According to HSE06, Cr2Ga2Se5S (Cm) (remark: doubtful: it includes the strain energy of another functional's geometry) has an energy of mixing from CrGaSe3 and CrGaS3 in the Cmc21 structure of 5.197 meV/atom.